{"compound": "matlockite-type CaHBr(001) covered by tetragonal WO₃(001)", "method": "r²SCAN+rVV10", "work of separation per unit area [J/m2]": 0.35, "interface dipole [eV]": -0.56}
{"compound": "MgCoP4O12", "space_group": "C2/c", "system": "at 600 K", "method": "r²SCAN+U", "50% quantile of the κL-weighted phonon frequency distribution [1/cm]": 65}
{"compound": "Hf3O3N2", "space_group": "Cm", "system": "C on O's site, site 2a at 0.11 0 0.18, in the growth that favours it most", "method": "r²SCAN with HSE06 band edges", "remark": "further charges may be stable", "defect formation energy ΔHD,q (q = +4, EF = EV) [eV]": -4.45, "defect formation energy ΔHD,q (q = +3, EF = EV) [eV]": -2.28, "defect formation energy ΔHD,q (q = +2, EF = EV) [eV]": -0.04, "defect formation energy ΔHD,q (q = -1, EF = EV) [eV]": 5.48, "defect formation energy ΔHD,q (q = -2, EF = EV) [eV]": 7.06}
{"compound": "AgCl₆Cs₂In double perovskite", "space_group": "Fm3̄m", "system": "at the r2SCAN+rVV10 geometry", "method": "G0W0 from r²SCAN", "calculated VBM–CBM gap [eV]": 3.36}